First-principles data

According to PBE+D3(BJ), a two-dimensional (2D) nanosheet of Ga2SeS (space group P-3m1) (3L) has a mean nearest-neighbour distance of 2.409 Å, a vertical height h between the lowest and highest atoms of 20.41 Å and a mean interlayer distance of 7.844 Å. At the DFT (PBEsol) level, the (0001) surface of WMo3 (space group R-3m) (3.6 Å film) shows a mean nearest-neighbour distance of 2.446 Å, a height difference between the highest and lowest nuclei in the film of 2.386 Å and a separation of the closest pair of atoms of 2.283 Å. At the DFT (PBEsol) level, the (110) surface of L10 NiPt (space group P4/mmm) (5.7 Å film) shows a mean nearest-neighbour distance of 2.559 Å, a height difference between the highest and lowest nuclei in the film of 3.719 Å and a separation of the closest pair of atoms of 2.542 Å. At the DFT (PBEsol) level, the (010) surface of In4GaP4As (space group Cm) (8.2 Å thick layer) shows a mean nearest-neighbour distance of 2.464 Å, a height difference between the highest and lowest nuclei in the film of 7.101 Å and a separation of the closest pair of atoms of 2.324 Å. At the DFT (r2SCAN) level, the (010) surface of MgCd2SeTe2 (space group Cm) (6.7 Å film) shows a mean nearest-neighbour distance of 2.645 Å, a height difference between the highest and lowest nuclei in the film of 5.008 Å and a separation of the closest pair of atoms of 2.499 Å. According to DFT (r2SCAN), the (10-11) surface of β-quartz-type BeF2 (6.6 Å thick layer) has a mean nearest-neighbour distance of 1.504 Å, a height difference between the highest and lowest nuclei in the film of 5.247 Å and a separation of the closest pair of atoms of 1.410 Å. At the DFT (PBEsol) level, the (11-20) surface of In3P2As (space group P3m1) (6.3 Å thick layer) shows a mean nearest-neighbour distance of 2.547 Å, a height difference between the highest and lowest nuclei in the film of 4.854 Å and a separation of the closest pair of atoms of 2.512 Å. At the DFT (PBE) level, the (001) surface of orthorhombic CdSnO3 (8.3 Å thick layer) shows a mean nearest-neighbour distance of 2.107 Å, a height difference between the highest and lowest nuclei in the film of 7.355 Å and a separation of the closest pair of atoms of 1.993 Å. At the DFT (PBEsol) level, the (11-20) surface of GaAlNAs (space group P3m1) (10.6 Å film) shows a mean nearest-neighbour distance of 2.030 Å, a height difference between the highest and lowest nuclei in the film of 10.24 Å and a separation of the closest pair of atoms of 1.841 Å. According to DFT (PBEsol), the (11-20) surface of TaCu (space group R-3m) (9.7 Å thick layer) has a mean nearest-neighbour distance of 2.598 Å, a height difference between the highest and lowest nuclei in the film of 8.007 Å and a separation of the closest pair of atoms of 2.527 Å. At the rev-vdW-DF2 level, a two-dimensional (2D) nanosheet of CeTe3 (space group Cmcm) (1 ML) shows a mean nearest-neighbour distance of 3.182 Å, a vertical height h between the lowest and highest atoms of 9.046 Å and a cell parameter a of 4.407 Å. At the DFT (PBE) level, the (0001) surface of Rh2O3 (space group R-3c) (7.0 Å film) shows a mean nearest-neighbour distance of 1.987 Å, a height difference between the highest and lowest nuclei in the film of 5.732 Å and a separation of the closest pair of atoms of 1.931 Å. At the DFT (r2SCAN) level, the (100) surface of GeTiO4 (space group P-421m) (9.1 Å film) shows a mean nearest-neighbour distance of 1.850 Å, a height difference between the highest and lowest nuclei in the film of 8.668 Å and a separation of the closest pair of atoms of 1.816 Å. At the DFT (PBE) level, the (110) surface of TiPtSi (space group F-43m) (10.4 Å thick layer) shows a mean nearest-neighbour distance of 2.495 Å, a height difference between the highest and lowest nuclei in the film of 8.396 Å and a separation of the closest pair of atoms of 2.424 Å. At the PBE+D3(BJ) level, a two-dimensional (2D) nanosheet of InGaSSe (space group P3m1) (4L) shows a mean nearest-neighbour distance of 2.510 Å, a vertical height h between the lowest and highest atoms of 29.17 Å and a mean interlayer distance of 8.083 Å. At the DFT (PBEsol) level, the (11-20) surface of Cd2Hg2SeTe3 (space group P3m1) (11.3 Å thick layer) shows a mean nearest-neighbour distance of 2.721 Å, a height difference between the highest and lowest nuclei in the film of 9.677 Å and a separation of the closest pair of atoms of 2.572 Å. According to DFT-LDA, the (010) surface of WP2 (space group Cmc21) (22.2 Å thick layer) has a mean nearest-neighbour distance of 2.264 Å, a height difference between the highest and lowest nuclei in the film of 21.21 Å and a separation of the closest pair of atoms of 2.141 Å. According to DFT (PBE), the (11-20) surface of Ga5P2As3 (space group R3m) (4.0 Å thick layer) has a mean nearest-neighbour distance of 2.373 Å, a height difference between the highest and lowest nuclei in the film of 2.621 Å and a separation of the closest pair of atoms of 2.310 Å. At the DFT (PBE) level, the (110) surface of NbC (space group F-43m) (8.6 Å thick layer) shows a mean nearest-neighbour distance of 2.041 Å, a height difference between the highest and lowest nuclei in the film of 6.868 Å and a separation of the closest pair of atoms of 2.015 Å. At the rev-vdW-DF2 level, a two-dimensional (2D) nanosheet of GeBi2SeTe3 (space group R3m) (1 ML) shows a mean nearest-neighbour distance of 2.996 Å, a vertical height h between the lowest and highest atoms of 11.05 Å and a cell parameter a of 4.250 Å. At the DFT (PBE) level, the (101) surface of RuNi (space group P4/mmm) (10.6 Å thick layer) shows a mean nearest-neighbour distance of 2.526 Å, a height difference between the highest and lowest nuclei in the film of 8.417 Å and a separation of the closest pair of atoms of 2.472 Å. At the PBE+D3(BJ) level, a sheet of 3R-MoSSe (space group R3m) (2 layers) shows a mean nearest-neighbour distance of 2.446 Å, a vertical height h between the lowest and highest atoms of 9.463 Å and a mean interlayer distance of 6.220 Å. According to DFT (PBE), the (100) surface of HgTeWO6 (space group P-421m) (10.6 Å film) has a mean nearest-neighbour distance of 1.890 Å, a height difference between the highest and lowest nuclei in the film of 10.17 Å and a separation of the closest pair of atoms of 1.737 Å. At the DFT (PBEsol) level, the (010) surface of Ti2SiGe (space group P-6m2) (7.0 Å film) shows a mean nearest-neighbour distance of 2.440 Å, a height difference between the highest and lowest nuclei in the film of 5.252 Å and a separation of the closest pair of atoms of 2.387 Å. According to DFT (PBEsol), the (110) surface of δ′-Ti2N (space group I41/amd) (7.3 Å film) has a mean nearest-neighbour distance of 1.986 Å, a height difference between the highest and lowest nuclei in the film of 5.716 Å and a separation of the closest pair of atoms of 1.914 Å. At the DFT (PBEsol) level, the (010) surface of SrCaSi (space group Pnma) (9.8 Å film) shows a mean nearest-neighbour distance of 2.984 Å, a height difference between the highest and lowest nuclei in the film of 7.876 Å and a separation of the closest pair of atoms of 2.856 Å. According to PBE+D3(BJ), a sheet of BiSbS3 (space group P21/m) (1 layer) has a mean nearest-neighbour distance of 2.665 Å, a vertical height h between the lowest and highest atoms of 6.579 Å, a cell parameter a of 3.931 Å and a lattice parameter b of 6.886 Å. At the DFT (PBE) level, the (11-20) surface of Cd2Hg2S3Se (space group P3m1) (8.5 Å thick layer) shows a mean nearest-neighbour distance of 2.529 Å, a height difference between the highest and lowest nuclei in the film of 7.005 Å and a separation of the closest pair of atoms of 2.475 Å. At the r²SCAN+D3(BJ) level, a two-dimensional (2D) nanosheet of InGaSeTe (space group R3m) (2L) shows a mean nearest-neighbour distance of 2.634 Å, a vertical height h between the lowest and highest atoms of 13.64 Å and a mean interlayer distance of 8.499 Å. At the DFT (PBEsol) level, the (11-20) surface of GeS (space group R3m) (9.4 Å thick layer) shows a mean nearest-neighbour distance of 2.380 Å, a height difference between the highest and lowest nuclei in the film of 7.349 Å and a separation of the closest pair of atoms of 2.277 Å. According to DFT (r2SCAN), the (11-20) surface of Hg2Zn3S4Se (space group R3m) (4.0 Å thick layer) has a mean nearest-neighbour distance of 2.317 Å, a height difference between the highest and lowest nuclei in the film of 2.558 Å and a separation of the closest pair of atoms of 2.247 Å. At the DFT (r2SCAN) level, the (100) surface of Cd3SSe2 (space group I-4m2) (8.6 Å film) shows a mean nearest-neighbour distance of 2.555 Å, a height difference between the highest and lowest nuclei in the film of 6.919 Å and a separation of the closest pair of atoms of 2.488 Å.